Within r2SCAN on r2SCAN+rVV10 geometries, a C atom (bonded to 2 C and N) of intact adsorbed aniline on dried amorphous SiO2, with strained, exposed Si and 1.4 free OH per nm² (coverage 0.69 per nm²) (remark: one small patch, and a learned potential made the glass; the surface is metastable, as it has a lower form) is found to have a Bader charge of C (ground state) of 0.19 e, a Bader charge of C (with the core hole, counting its charge) of -0.89 e and an adsorbate's gain of Bader electrons with the core hole (which overstates the charge transfer) of 0.10.